{"formula": "H at the Σ5 (310)[001] symmetric tilt grain boundary in bcc W", "case": "one solute atom per 0.79 nm²", "xc": "r²SCAN", "remark": "not checked against measurements", "surface segregation energy from an interstitial site in bulk W, solute at its most stable site on either fracture surface (negative if bound) [eV]": -1.73}